Relaxed structures from a DFT study of C on Si's site near the interface of nitrided SiO2 on 4H-SiC(11-20)

They can include metastable forms and reference structures, such as a clean host or a free molecule. Learned potentials proposed many of the starting structures, and made any amorphous part.

A periodic cell (C69H4N12O60Si106, charge +1, net moment 1 μB), relaxed in r2SCAN:
251
Lattice="10.6618 0 0 0 10.0772 0 0.2082 1.0451 27.3764" pbc="T T T"
Si 2.632 0.175 0.603
C 2.722 2.136 0.566
Si 0.948 2.886 0.638
Si 8.015 0.408 0.725
Si 9.947 5.392 0.677
Si 6.194 7.823 0.711
C 6.301 9.696 0.708
Si 6.265 2.86 0.783
Si 4.584 5.292 0.777
Si 0.934 7.847 0.778
N 7.851 2.158 0.917
N 0.872 4.649 0.859
N 6.208 4.612 0.903
N 4.621 7.044 0.916
N 10.008 7.142 0.906
N 1.004 9.61 0.87
C 0.04 2.135 2.143
C 8.932 4.675 2.128
C 3.615 9.666 2.141
Si 0.072 0.246 2.183
Si 5.373 0.271 2.204
Si 3.581 2.751 2.202
Si 8.91 2.785 2.178
C 3.58 4.649 2.225
Si 1.817 5.28 2.205
Si 7.162 5.292 2.198
C 1.871 7.161 2.233
C 7.201 7.179 2.159
Si 3.642 7.76 2.213
Si 8.976 7.806 2.182
C 8.96 9.708 2.164
C 5.346 2.154 2.251
Si 2.717 0.227 3.72
Si 8.068 0.256 3.737
C 2.693 2.126 3.735
Si 0.918 2.759 3.725
Si 9.82 5.29 3.725
Si 6.296 7.806 3.735
C 6.284 9.699 3.74
C 8.063 2.158 3.759
Si 6.27 2.775 3.764
C 0.933 4.652 3.757
C 6.283 4.668 3.765
Si 4.492 5.282 3.762
C 4.514 7.184 3.777
C 9.828 7.192 3.757
Si 0.954 7.802 3.762
C 0.936 9.695 3.767
Si 0.057 0.25 5.308
Si 5.389 0.248 5.278
C 0.05 2.142 5.289
C 5.381 2.143 5.297
Si 3.6 2.76 5.276
Si 8.938 2.77 5.291
C 3.603 4.65 5.298
C 8.938 4.659 5.28
Si 1.826 5.282 5.286
Si 7.163 5.291 5.29
C 1.839 7.181 5.304
C 7.173 7.186 5.285
Si 3.618 7.806 5.296
Si 8.947 7.808 5.287
C 3.609 9.695 5.285
C 8.942 9.696 5.291
C 2.718 2.142 6.83
C 8.048 2.145 6.838
Si 0.944 2.763 6.819
Si 6.27 2.77 6.825
C 0.944 4.655 6.834
C 6.274 4.658 6.833
Si 4.497 5.286 6.826
Si 9.832 5.287 6.814
C 4.502 7.184 6.842
C 9.839 7.181 6.828
Si 0.949 7.809 6.829
Si 6.279 7.807 6.816
C 6.267 9.696 6.83
Si 2.723 10.327 6.834
Si 8.047 10.329 6.818
C 0.947 9.696 6.886
Si 8.948 7.799 8.349
C 5.382 2.147 8.366
C 10.716 2.137 8.37
Si 3.606 2.765 8.365
Si 8.938 2.766 8.368
C 3.609 4.658 8.37
C 8.942 4.653 8.362
Si 1.836 5.292 8.359
Si 7.167 5.288 8.358
C 1.841 7.202 8.372
C 7.177 7.181 8.352
Si 3.623 7.812 8.376
C 3.589 9.699 8.402
C 8.944 9.688 8.357
Si 5.395 10.332 8.371
Si 10.695 10.326 8.425
C 2.71 2.14 9.921
C 8.051 2.14 9.918
Si 0.946 2.771 9.883
Si 6.269 2.77 9.893
C 0.946 4.663 9.897
C 6.284 4.662 9.903
Si 4.509 5.288 9.897
Si 9.826 5.27 9.896
C 4.529 7.186 9.91
C 9.845 7.17 9.89
Si 0.953 7.767 9.914
Si 6.306 7.813 9.884
C 6.332 9.698 9.9
Si 8.126 10.329 9.9
Si 2.703 10.325 9.963
C 0.834 9.726 10.137
C 5.388 2.154 11.424
C 10.701 2.337 11.439
C 3.631 4.662 11.438
C 8.926 4.662 11.45
Si 1.848 5.26 11.43
Si 7.156 5.3 11.44
C 1.871 7.164 11.409
C 7.201 7.212 11.421
Si 3.655 7.8 11.448
Si 9.002 7.77 11.432
C 3.643 9.698 11.45
C 9.194 9.737 11.447
Si 5.43 10.333 11.408
Si 3.599 2.773 11.457
Si 8.899 2.765 11.464
C 10.724 9.907 11.468
C 0.852 9.704 12.83
Si 0.998 7.757 12.938
C 6.343 9.702 12.931
Si 2.678 10.347 12.929
C 8.028 2.132 13.041
C 2.666 2.15 13.032
Si 0.904 2.736 13.024
Si 6.253 2.777 12.98
C 0.942 4.644 12.983
C 6.276 4.669 13.014
Si 4.491 5.297 13.002
Si 9.849 5.277 12.97
C 4.566 7.183 13.017
C 9.897 7.166 12.966
Si 6.335 7.808 12.983
Si 8.132 10.31 13.012
N 2.007 7.136 14.229
N 10.58 1.998 14.305
N 5.224 2.147 14.25
N 3.494 4.636 14.309
N 7.334 7.138 14.277
Si 5.339 10.461 14.342
Si 1.889 5.389 14.422
N 9.014 9.575 14.358
C 3.604 9.703 14.424
Si 8.999 2.768 14.543
Si 3.643 2.878 14.477
Si 7.246 5.378 14.472
Si 3.588 7.843 14.473
Si 8.94 7.813 14.455
Si 10.59 10.33 14.506
C 9.008 4.668 14.551
H 3.134 10.068 15.348
O 6.294 10.066 15.565
O 0.928 5.169 15.733
H 8.424 2.259 15.805
O 6.456 4.917 15.797
O 9.652 7.109 15.755
Si 9.985 5.498 15.934
O 4.172 7.354 15.901
O 3.141 2.526 15.996
O 0.508 9.873 15.984
O 4.155 4.683 17.117
Si 5.738 5.047 17.227
Si 6.378 10.012 17.155
Si 3.336 3.323 17.423
O 9.533 5.038 17.409
Si 4.636 7.597 17.434
O 5.127 9.122 17.642
O 7.764 9.336 17.555
Si 0.562 9.953 17.644
O 6.406 1.428 17.715
O 5.849 6.57 17.735
O 0.438 1.43 18.039
O 1.903 3.579 18.087
O 6.411 4 18.244
O 1.971 9.396 18.208
O 4.227 2.501 18.504
O 3.433 7.31 18.466
O 10.084 9.143 18.478
Si 5.839 2.558 18.698
Si 0.945 2.629 18.99
Si 9.866 4.983 18.997
Si 8.54 9.263 18.969
O 0.431 5.998 19.318
Si 2.739 8.492 19.327
O 10.303 3.483 19.411
O 7.916 7.986 19.735
O 8.611 5.453 19.912
O 8.282 10.557 19.92
O 3.923 9.306 20.056
O 6.33 2.301 20.193
O 1.795 2.108 20.257
O 1.762 7.901 20.471
Si 0.655 6.765 20.735
Si 8.428 6.844 20.751
Si 7.224 1.178 20.946
O 9.894 7.382 21.215
O 6.15 10.125 21.426
Si 4.56 9.772 21.465
Si 2.346 1.814 21.739
O 3.756 1.042 21.823
O 1.044 5.704 21.899
O 7.45 6.63 22.01
O 8.063 1.948 22.101
O 1.184 0.944 22.47
O 4.303 8.586 22.533
O 2.631 3.155 22.609
O 9.692 4.103 22.631
O 7.012 4.216 22.914
Si 8.331 3.267 23.019
Si 0.185 5.145 23.161
Si 6.839 5.792 23.275
O 5.304 6.304 23.546
Si 4.941 7.881 23.837
O 10.18 6.356 23.969
O 6.394 8.532 24.055
Si 1.025 10.831 24.068
Si 2.317 3.382 24.183
O 1.208 4.536 24.245
O 10.136 10.715 24.438
O 1.906 9.575 24.535
O 8.582 2.782 24.553
O 7.69 5.979 24.652
O 1.655 2.049 24.813
O 7.56 10.522 25.024
O 3.603 3.739 25.083
Si 9.096 6.654 25.107
O 4.013 8.221 25.137
O 8.886 8.255 25.05
Si 8.895 1.333 25.189
Si 7.431 8.932 25.197
Si 2.855 9.168 25.775
Si 4.043 3.995 26.612
O 9.532 6.124 26.579
O 6.905 8.399 26.627
O 3.392 10.49 26.625
O 9.17 1.329 26.78
O 5.595 3.478 26.834
H 0.405 3.618 26.785
O 4.109 5.623 26.847
O 1.896 8.368 26.811
H 5.97 11.089 27.194

A periodic cell (C69H4N12O60Si106, charge +1, net moment 1 μB), relaxed in r2SCAN:
251
Lattice="10.6618 0 0 0 10.0772 0 0.2082 1.0451 27.3764" pbc="T T T"
Si 2.638 0.172 0.595
C 2.727 2.132 0.564
Si 0.952 2.883 0.635
Si 8.02 0.404 0.724
Si 9.951 5.388 0.678
Si 6.2 7.818 0.71
C 6.307 9.691 0.704
Si 6.27 2.856 0.781
Si 4.59 5.288 0.776
Si 0.937 7.843 0.77
N 7.855 2.153 0.916
N 0.877 4.645 0.857
N 6.214 4.608 0.902
N 4.627 7.039 0.912
N 10.012 7.138 0.904
N 1.008 9.607 0.854
C 0.045 2.13 2.138
C 8.937 4.67 2.129
C 3.622 9.661 2.13
Si 0.078 0.241 2.167
Si 5.38 0.266 2.199
C 5.351 2.149 2.249
Si 3.586 2.746 2.2
Si 8.915 2.78 2.176
C 3.585 4.643 2.223
Si 1.822 5.275 2.202
Si 7.167 5.287 2.197
C 1.877 7.155 2.224
C 7.207 7.174 2.157
Si 3.648 7.755 2.208
Si 8.982 7.802 2.18
C 8.966 9.703 2.161
Si 2.725 0.221 3.707
Si 8.074 0.251 3.734
C 2.698 2.12 3.732
Si 0.923 2.754 3.722
Si 9.824 5.285 3.726
Si 6.302 7.801 3.732
C 0.945 9.687 3.74
C 6.292 9.694 3.733
C 8.068 2.154 3.757
Si 6.275 2.77 3.763
C 0.937 4.646 3.754
C 6.288 4.663 3.765
Si 4.497 5.276 3.761
C 4.521 7.177 3.77
C 9.834 7.186 3.755
Si 0.961 7.794 3.752
Si 0.066 0.241 5.272
Si 5.402 0.243 5.272
C 0.054 2.133 5.285
C 5.386 2.138 5.296
Si 3.604 2.753 5.274
Si 8.942 2.765 5.29
C 3.607 4.641 5.296
C 8.943 4.654 5.281
Si 1.831 5.272 5.285
Si 7.167 5.287 5.29
C 1.847 7.169 5.291
C 7.18 7.181 5.282
Si 3.626 7.797 5.289
Si 8.954 7.803 5.287
C 3.623 9.687 5.266
C 8.952 9.692 5.286
C 2.721 2.134 6.83
C 8.052 2.143 6.839
Si 0.945 2.756 6.819
Si 6.273 2.768 6.825
C 0.943 4.64 6.832
C 6.278 4.656 6.835
Si 4.499 5.278 6.826
Si 9.833 5.284 6.818
C 4.512 7.174 6.833
C 9.842 7.178 6.831
Si 0.959 7.789 6.818
Si 6.288 7.803 6.814
C 0.964 9.68 6.814
C 6.289 9.692 6.819
Si 2.739 10.318 6.81
Si 8.061 10.326 6.82
Si 10.718 10.319 8.342
C 5.386 2.145 8.368
C 10.708 2.125 8.37
Si 3.607 2.762 8.367
Si 8.938 2.773 8.367
C 3.613 4.647 8.374
C 8.943 4.657 8.367
Si 1.83 5.247 8.369
Si 7.167 5.293 8.362
C 1.853 7.148 8.352
C 7.179 7.185 8.356
Si 3.63 7.796 8.365
Si 8.954 7.799 8.361
C 3.643 9.688 8.355
C 8.955 9.69 8.373
Si 5.424 10.33 8.357
C 1.042 9.627 9.755
C 2.713 2.132 9.928
C 8.045 2.162 9.918
Si 0.921 2.676 9.927
Si 6.265 2.784 9.896
C 0.924 4.591 9.93
C 6.282 4.673 9.91
Si 4.505 5.296 9.901
Si 9.824 5.267 9.91
C 4.527 7.194 9.912
C 9.849 7.174 9.903
Si 0.965 7.775 9.878
Si 6.31 7.818 9.892
C 6.333 9.707 9.909
Si 2.756 10.324 9.9
Si 8.121 10.364 9.919
C 5.383 2.169 11.431
C 3.619 4.677 11.438
Si 1.827 5.263 11.435
Si 7.166 5.306 11.445
C 1.846 7.181 11.406
C 7.218 7.227 11.428
Si 3.633 7.812 11.445
Si 9.022 7.835 11.449
C 3.614 9.711 11.449
Si 5.41 10.346 11.412
C 10.658 1.909 11.531
Si 8.899 2.731 11.479
Si 3.593 2.79 11.459
C 8.938 4.628 11.462
C 9.17 9.799 11.489
C 10.517 10.451 11.795
Si 0.954 7.829 12.921
C 6.306 9.713 12.946
C 0.802 9.797 12.893
Si 2.649 10.393 12.941
C 2.662 2.185 13.039
Si 0.886 2.714 13.046
Si 6.236 2.801 12.991
C 0.913 4.622 12.976
C 6.265 4.69 13.02
Si 4.477 5.319 13
Si 9.835 5.291 12.975
C 4.551 7.201 13.014
C 9.879 7.182 12.98
Si 6.323 7.816 12.982
C 8.008 2.152 13.075
Si 8.067 10.346 13.076
N 1.976 7.164 14.202
N 5.206 2.17 14.259
N 3.475 4.667 14.31
N 7.313 7.16 14.29
N 10.565 2.042 14.381
Si 1.864 5.412 14.404
N 8.991 9.601 14.386
C 3.576 9.722 14.426
Si 5.306 10.483 14.357
Si 3.629 2.912 14.482
Si 7.227 5.401 14.482
Si 8.922 7.828 14.466
Si 3.559 7.858 14.462
Si 8.977 2.808 14.576
C 8.988 4.699 14.563
Si 10.561 10.377 14.594
H 3.1 10.079 15.351
O 6.277 10.098 15.574
O 0.912 5.204 15.726
H 8.385 2.296 15.829
O 6.436 4.933 15.806
O 9.631 7.136 15.773
Si 9.972 5.526 15.941
O 4.138 7.37 15.893
O 3.122 2.55 15.997
O 0.477 9.891 16.05
O 4.13 4.702 17.123
Si 5.713 5.066 17.234
Si 6.353 10.029 17.165
Si 3.313 3.342 17.426
O 9.528 5.056 17.416
Si 4.603 7.615 17.425
O 5.093 9.141 17.631
O 7.736 9.347 17.573
O 6.383 1.442 17.733
O 5.819 6.592 17.735
Si 0.534 9.972 17.707
O 0.389 1.449 18.088
O 1.875 3.59 18.085
O 6.384 4.02 18.254
O 1.949 9.434 18.264
O 4.203 2.52 18.509
O 3.398 7.329 18.456
O 10.056 9.147 18.518
Si 5.814 2.577 18.711
Si 0.925 2.656 19.011
Si 9.856 5.013 19.005
Si 8.507 9.278 18.99
O 0.42 6.031 19.322
Si 2.731 8.504 19.348
O 10.292 3.519 19.438
O 7.884 8.011 19.768
O 8.597 5.483 19.913
O 8.257 10.585 19.924
O 3.936 9.297 20.065
O 6.302 2.32 20.208
O 1.791 2.138 20.267
O 1.762 7.911 20.499
Si 0.645 6.782 20.748
Si 8.416 6.864 20.768
Si 7.204 1.199 20.956
O 9.884 7.402 21.227
O 6.143 10.14 21.444
Si 4.556 9.776 21.476
Si 2.342 1.826 21.744
O 3.744 1.044 21.82
O 1.031 5.709 21.9
O 7.447 6.635 22.029
O 8.053 1.96 22.108
O 1.177 0.956 22.469
O 4.299 8.59 22.543
O 2.635 3.162 22.616
O 9.687 4.106 22.639
O 7.006 4.22 22.929
Si 8.326 3.274 23.03
Si 0.18 5.147 23.166
Si 6.834 5.795 23.29
O 5.298 6.304 23.556
Si 4.94 7.882 23.843
O 10.175 6.358 23.973
O 6.394 8.531 24.056
Si 1.023 10.835 24.067
Si 2.316 3.386 24.189
O 1.206 4.541 24.248
O 10.134 10.715 24.436
O 1.909 9.58 24.526
O 8.582 2.784 24.561
O 7.685 5.982 24.667
O 1.652 2.052 24.816
O 7.56 10.523 25.024
O 3.604 3.739 25.084
Si 9.094 6.656 25.114
O 4.013 8.219 25.141
O 8.888 8.257 25.051
Si 8.896 1.332 25.191
Si 7.433 8.932 25.197
Si 2.854 9.169 25.769
Si 4.048 3.993 26.613
O 9.534 6.122 26.582
O 6.908 8.395 26.625
O 3.397 10.489 26.616
O 9.176 1.324 26.78
O 5.6 3.474 26.833
H 0.411 3.614 26.782
O 4.115 5.621 26.846
O 1.894 8.365 26.8
H 5.975 11.083 27.189

A periodic cell (C69H4N12O60Si106, charge +1, net moment 1 μB), relaxed in r2SCAN:
251
Lattice="10.6618 0 0 0 10.0772 0 0.2082 1.0451 27.3764" pbc="T T T"
Si 2.633 0.174 0.601
C 2.723 2.134 0.564
Si 0.948 2.885 0.637
Si 8.017 0.406 0.725
Si 9.948 5.39 0.678
Si 6.194 7.82 0.71
C 6.302 9.694 0.706
Si 6.266 2.858 0.781
Si 4.584 5.29 0.776
Si 0.934 7.845 0.778
N 7.852 2.156 0.916
N 0.873 4.647 0.86
N 6.209 4.61 0.901
N 4.621 7.042 0.915
N 10.008 7.14 0.906
N 1.004 9.608 0.869
C 0.041 2.133 2.142
C 8.932 4.673 2.128
C 3.616 9.664 2.138
Si 0.073 0.244 2.182
Si 5.374 0.269 2.201
C 5.346 2.151 2.249
Si 3.581 2.749 2.2
Si 8.911 2.783 2.177
C 3.58 4.646 2.224
Si 1.817 5.278 2.206
Si 7.163 5.29 2.197
C 1.871 7.159 2.234
C 7.201 7.177 2.158
Si 3.642 7.758 2.212
Si 8.977 7.804 2.182
C 8.96 9.706 2.164
Si 2.717 0.224 3.717
Si 8.068 0.254 3.736
C 2.694 2.124 3.733
Si 0.919 2.758 3.724
Si 9.82 5.288 3.726
Si 6.295 7.803 3.734
C 6.284 9.696 3.737
C 8.064 2.156 3.757
Si 6.271 2.772 3.762
C 0.933 4.651 3.758
C 6.283 4.666 3.764
Si 4.492 5.28 3.761
C 4.514 7.181 3.776
C 9.827 7.189 3.758
Si 0.954 7.799 3.764
C 0.936 9.693 3.766
Si 0.056 0.247 5.307
Si 5.391 0.245 5.274
C 0.051 2.14 5.287
C 5.381 2.139 5.295
Si 3.6 2.758 5.273
Si 8.939 2.768 5.289
C 3.603 4.648 5.297
C 8.938 4.656 5.28
Si 1.826 5.282 5.289
Si 7.162 5.288 5.289
C 1.837 7.181 5.308
C 7.171 7.182 5.284
Si 3.616 7.803 5.296
Si 8.946 7.804 5.288
C 3.609 9.692 5.281
C 8.942 9.693 5.289
C 2.718 2.14 6.829
C 8.05 2.14 6.836
Si 0.944 2.768 6.816
Si 6.272 2.766 6.821
C 0.944 4.657 6.837
C 6.274 4.654 6.833
Si 4.496 5.283 6.826
Si 9.83 5.285 6.816
C 4.498 7.18 6.841
C 9.835 7.178 6.83
Si 0.945 7.805 6.839
Si 6.277 7.801 6.816
C 6.271 9.69 6.824
Si 2.715 10.325 6.823
Si 8.053 10.324 6.82
C 0.942 9.695 6.886
C 5.387 2.138 8.362
C 10.714 2.145 8.362
Si 3.614 2.769 8.358
Si 8.938 2.767 8.364
C 8.942 4.65 8.363
C 3.607 4.657 8.37
Si 1.826 5.281 8.375
Si 7.168 5.282 8.358
C 1.824 7.2 8.392
C 7.175 7.175 8.352
Si 3.61 7.798 8.375
Si 8.95 7.792 8.358
C 3.586 9.689 8.379
C 8.948 9.683 8.37
Si 5.38 10.324 8.351
Si 10.704 10.348 8.428
C 2.736 2.138 9.916
C 8.059 2.123 9.911
Si 0.95 2.717 9.892
Si 6.275 2.761 9.893
C 0.94 4.61 9.917
C 6.284 4.645 9.9
Si 4.509 5.28 9.897
Si 9.834 5.256 9.902
C 4.518 7.176 9.908
C 9.844 7.162 9.898
Si 0.945 7.816 9.942
Si 6.294 7.79 9.884
C 6.27 9.68 9.879
Si 2.751 10.339 9.935
Si 8.048 10.316 9.878
C 0.871 9.774 10.136
C 0.136 1.889 11.446
C 5.396 2.144 11.427
C 8.961 4.582 11.45
C 3.633 4.659 11.437
Si 1.845 5.25 11.427
Si 7.169 5.252 11.439
C 1.868 7.155 11.407
C 7.18 7.158 11.419
Si 3.648 7.79 11.449
Si 8.97 7.776 11.425
C 8.788 9.634 11.44
Si 5.417 10.322 11.413
Si 8.947 2.663 11.469
Si 3.612 2.777 11.459
C 3.629 9.693 11.455
C 0.419 10.427 11.473
C 0.893 9.769 12.837
C 9.896 7.166 12.948
Si 0.989 7.804 12.905
C 2.693 2.156 13.042
Si 0.913 2.697 13.025
Si 6.261 2.769 12.986
C 0.936 4.601 12.963
C 6.278 4.655 13.019
Si 4.492 5.293 13
Si 9.855 5.267 12.96
C 4.556 7.175 13.02
Si 6.326 7.789 12.981
C 6.287 9.686 12.956
Si 8.068 10.298 13.032
Si 2.728 10.365 12.966
C 8.037 2.114 13.053
N 1.987 7.141 14.204
N 10.583 2.023 14.328
N 5.232 2.144 14.26
N 3.492 4.643 14.31
N 7.337 7.139 14.275
N 9.033 9.577 14.334
Si 1.879 5.387 14.4
Si 8.95 7.812 14.438
Si 5.329 10.458 14.371
Si 3.656 2.891 14.488
C 9.008 4.674 14.548
Si 7.25 5.379 14.471
Si 3.572 7.829 14.474
C 3.606 9.694 14.463
Si 10.599 10.358 14.507
Si 8.997 2.779 14.554
H 3.108 10.053 15.374
O 6.319 10.083 15.574
O 0.926 5.172 15.718
O 9.656 7.116 15.746
H 8.42 2.271 15.815
O 6.459 4.92 15.799
Si 9.986 5.505 15.928
O 4.151 7.334 15.902
O 3.151 2.529 16.003
O 0.506 9.885 15.986
O 4.158 4.686 17.12
Si 5.741 5.05 17.228
Si 6.377 10.011 17.165
Si 3.338 3.328 17.43
O 9.54 5.048 17.406
Si 4.627 7.592 17.43
O 5.114 9.121 17.622
O 7.759 9.33 17.569
Si 0.56 9.959 17.647
O 6.399 1.421 17.738
O 5.846 6.574 17.735
O 0.433 1.435 18.043
O 1.901 3.582 18.086
O 6.414 4.001 18.244
O 1.969 9.402 18.211
O 4.227 2.511 18.517
O 3.427 7.311 18.468
O 10.083 9.148 18.481
Si 5.839 2.564 18.71
Si 0.943 2.634 18.991
Si 9.87 4.992 18.994
Si 8.54 9.268 18.978
O 0.435 6.006 19.319
Si 2.738 8.497 19.328
O 10.303 3.492 19.411
O 7.917 7.996 19.751
O 8.613 5.462 19.908
O 8.284 10.567 19.924
O 3.929 9.308 20.052
O 6.333 2.315 20.205
O 1.794 2.113 20.257
O 1.765 7.907 20.476
Si 0.659 6.769 20.738
Si 8.432 6.848 20.757
Si 7.225 1.184 20.951
O 9.898 7.385 21.221
O 6.151 10.131 21.426
Si 4.561 9.774 21.463
Si 2.345 1.815 21.738
O 3.753 1.042 21.82
O 1.046 5.706 21.9
O 7.455 6.628 22.015
O 8.067 1.948 22.109
O 1.183 0.945 22.468
O 4.305 8.586 22.53
O 2.632 3.155 22.609
O 9.694 4.105 22.634
O 7.013 4.215 22.92
Si 8.334 3.269 23.025
Si 0.187 5.146 23.162
Si 6.84 5.792 23.279
O 5.305 6.305 23.547
Si 4.942 7.882 23.835
O 10.181 6.357 23.97
O 6.395 8.533 24.053
Si 1.024 10.83 24.066
Si 2.318 3.381 24.183
O 1.21 4.537 24.246
O 10.136 10.714 24.437
O 1.906 9.574 24.533
O 8.586 2.784 24.558
O 7.691 5.98 24.656
O 1.655 2.048 24.812
O 7.561 10.523 25.024
O 3.605 3.737 25.081
Si 9.097 6.655 25.109
O 4.013 8.221 25.134
O 8.887 8.255 25.05
Si 8.897 1.333 25.19
Si 7.432 8.932 25.196
Si 2.854 9.167 25.773
Si 4.044 3.993 26.611
O 9.533 6.124 26.58
O 6.904 8.398 26.625
O 3.392 10.489 26.622
O 9.173 1.325 26.781
O 5.596 3.476 26.833
H 0.406 3.617 26.785
O 4.11 5.622 26.846
O 1.897 8.367 26.81
H 5.971 11.086 27.191
